Task: estimate the SCAN result for ordered Hf0.5Ti0.5GeO4 (P-1).
Answer: energy of mixing ΔE_mix (reference states: TiGeO4 and HfGeO4, both in space group P21/c) 5.907 meV/atom